In2PH4I3 (space group #156) was studied in rev-vdW-DF2, where its ρ equals 4.37 g/cm3 and its energy relative to competing phases equals 40 meV per atom.
Within r²SCAN, magnesium zinc molybdenum nitride (MgZnMo3N5) (space group #25) (spin-unpolarized) is found to have a ρ of 7.58 g/cm3, a cohesive energy of 5.07 eV atom⁻¹ and a DOS(E_F) of 0.167 per eV per atom.
SrMgAu (space group Pnma) was studied in r²SCAN, where its ρ equals 6.51 g/cm3, its energy relative to competing phases equals -23 meV per atom, its cohesive energy equals 2.94 eV atom⁻¹ and its DOS(E_F) equals 0.57 per eV per atom.
Within vdW-DF-cx, 3R-TaS2 is found to have a ρ of 7.14 g/cm3 and a DOS(E_F) of 0.77 per eV per atom. Experiment gives TaS2 (trigonal) a density of 7.16 g/cm³ (powder, x-ray diffraction).